Calculated properties

PBEsol, with HSE06's band energies run on zinc-blende BP in F-43m, carriers: both finished: electron mobility μe along the most favorable axis, from full electron–phonon matrix elements = 1700 cm²/Vs, electron mobility weighted by the density-of-states effective mass to the power 3/2 = 2600 cm²/Vs, τm (electrons) = 300 fs, n-type Seebeck coefficient magnitude predicted by that model for 10¹⁸ carriers/cm³ = 460 uV/K, relative contribution of acoustic phonons to the resistivity for conduction electrons, to the nearest 5 per cent = 85 %, DOS effective mass m*d of electrons with HSE06 band energies = 1.32 mₑ
PBEsol, with HSE06's band energies run on Cd2InAsS2 in Imm2, carriers: electrons finished: electron mobility μe along the most favorable axis, from full electron–phonon matrix elements = 1500 cm²/Vs, electron mobility weighted by the density-of-states effective mass to the power 3/2 = 52 cm²/Vs, τm (electrons) = 94 fs, n-type Seebeck coefficient magnitude predicted by that model for 10¹⁸ carriers/cm³ = 190 uV/K, relative contribution of acoustic phonons to the resistivity for conduction electrons, to the nearest 5 per cent = 0.00 %, DOS effective mass m*d of electrons with HSE06 band energies = 0.11 mₑ
PBEsol, with HSE06's band energies run on InS in R3m, carriers: electrons finished: electron mobility μe along the most favorable axis, from full electron–phonon matrix elements = 930 cm²/Vs, basal-plane electron mobility = 690 cm²/Vs, c-axis electron mobility (tetragonal, trigonal or hexagonal) = 930 cm²/Vs, electron mobility weighted by the density-of-states effective mass to the power 3/2 = 59 cm²/Vs, τm (electrons) = 84 fs, n-type Seebeck coefficient magnitude predicted by that model for 10¹⁸ carriers/cm³ = 230 uV/K
PBEsol, with HSE06's band energies run on BeP2 in P2_1/c, carriers: electrons (remark: not converged) finished: electron mobility μe along the most favorable axis, from full electron–phonon matrix elements = 870 cm²/Vs
PBEsol, with HSE06's band energies run on ordered In1.5Al0.5O3 in R-3, carriers: electrons finished: electron mobility μe along the most favorable axis, from full electron–phonon matrix elements = 410 cm²/Vs, basal-plane electron mobility (tetragonal, trigonal or hexagonal crystal) = 400 cm²/Vs, c-axis electron mobility (tetragonal, trigonal or hexagonal) = 370 cm²/Vs, electron mobility weighted by the density-of-states effective mass to the power 3/2 = 52 cm²/Vs, τm (electrons) = 60 fs, n-type Seebeck coefficient magnitude predicted by that model for 10¹⁸ carriers/cm³ = 270 uV/K
PBEsol, with HSE06's band energies run on BePtS2 in P4_2/mmc, carriers: both finished: electron mobility μe along the most favorable axis, from full electron–phonon matrix elements = 970 cm²/Vs, basal-plane electron mobility (tetragonal, trigonal or hexagonal crystal) = 570 cm²/Vs, c-axis electron mobility (tetragonal, trigonal or hexagonal) = 970 cm²/Vs, electron mobility weighted by the density-of-states effective mass to the power 3/2 = 550 cm²/Vs, τm (electrons) = 130 fs, n-type Seebeck coefficient magnitude predicted by that model for 10¹⁸ carriers/cm³ = 410 uV/K
PBEsol, with HSE06's band energies run on Be2Si2C3 in I-4m2, carriers: electrons finished: electron mobility μe along the most favorable axis, from full electron–phonon matrix elements = 1800 cm²/Vs, basal-plane electron mobility (tetragonal, trigonal or hexagonal crystal) = 1500 cm²/Vs, μe along c = 1800 cm²/Vs, electron mobility weighted by the density-of-states effective mass to the power 3/2 = 620 cm²/Vs, τm (electrons) = 290 fs, n-type Seebeck coefficient magnitude predicted by that model for 10¹⁸ carriers/cm³ = 360 uV/K
PBEsol, with HSE06's band energies run on BeSi5C4N2 in P-4m2, carriers: electrons finished: electron mobility μe along the most favorable axis, from full electron–phonon matrix elements = 1400 cm²/Vs, basal-plane electron mobility (tetragonal, trigonal or hexagonal crystal) = 1300 cm²/Vs, μe along c = 1400 cm²/Vs, electron mobility weighted by the density-of-states effective mass to the power 3/2 = 750 cm²/Vs, τm (electrons) = 260 fs, n-type Seebeck coefficient magnitude predicted by that model for 10¹⁸ carriers/cm³ = 400 uV/K